Task: estimate the r2SCAN-D4//ωB97X-D3(BJ) result for the gas-phase dissociation Y(OEt)3 → Y(OEt)2 + OEt (remark: not checked against measurements; a structure keeps a stray imaginary mode).
Answer: BDE(0 K) 4.45 eV

Task: estimate the r²SCAN result for an O atom (bonded to 1 Ga and 2 Zn; 3.58 Å from the defect) at interstitial H (charge -1; as H on metal; nearest metals Zn at 1.5 Å, Zn at 1.8 Å, Zn at 1.9 Å, Zn at 2.9 Å and Zn at 3.4 Å) in In-Ga-Zn oxide (amorphous, 2:1:3 metal atomic ratio) (remark: not checked against measurements; a learned potential made the glass; usually not the lowest form at this charge; includes a lasting rearrangement of the glass; without the cell's charged background, about 0.2 eV higher per unit of positive charge; with the core hole its sign may differ).
Answer: initial-state oxygen 1s core-electron binding energy minus its mean value in the film without defects -0.11 eV and initial-state O 1s core-level binding energy shift relative to the same atom in the defect-free structure 0.04 eV

Q: What does r2SCAN on HSE06 geometries give for technetium at the aluminum position in 2H-aluminum nitride (charge -2, spin 2, about Cs symmetry, nucleus: Al with 4 N at 1.87 to 1.90 Å, 5.09 Å from the atom with the most spin, mean of 2 alike)?
A: The spin-up minus spin-down electron count in the atom's Voronoi cell is 0.006 electrons.

Q: What does HSE06 give for La on Hf's site next to a vacancy of O in HfO2 (space group Pca21) (charge 0, spin 1/2, on the O site with 3 Hf at a mean 2.10 Å, about C1 symmetry, nucleus: Hf with 7 O at 2.02 to 2.26 Å, 3.5 Å from the atom with the most spin) (remark: the electron may be partly the host's own)?
A: The spin-up minus spin-down electron count in the atom's Voronoi cell is 0.007 electrons, the s-projected spin magnetization within the atom's PAW sphere is 0.001 electrons and the d-orbital spin population in the atom's PAW sphere is 0.005 electrons.